Simulation summary

monoclinic RhNi2Ca4C5 (space group C2/m, monoclinic) was studied in r²SCAN, where its crystallographic density D_x equals 3.81 g/cc, its energy above the convex hull of competing phases equals 20 meV atom⁻¹, its cohesion energy equals 5.38 eV/atom and its density of states at the Fermi level equals 0.21 per eV per atom.
Within r²SCAN, Rb2LiVS4 (space group Fddd) is found to have a crystallographic density D_x of 2.63 g/cc, an energy above the convex hull of competing phases of -20 meV atom⁻¹ and a cohesion energy of 3.83 eV/atom.
Within r²SCAN, hexagonal Ac3La (space group P63/mmc, hexagonal) is found to have a crystallographic density D_x of 7.61 g/cc, an energy above the convex hull of competing phases of 23 meV atom⁻¹, a cohesion energy of 3.62 eV/atom and a density of states at the Fermi level of 1.68 per eV per atom.
hexagonal BiAgCa (space group P63mc, hexagonal) was studied in r²SCAN, where its crystallographic density D_x equals 7.43 g/cc, its energy above the convex hull of competing phases equals -26 meV atom⁻¹ and its cohesion energy equals 3.06 eV/atom.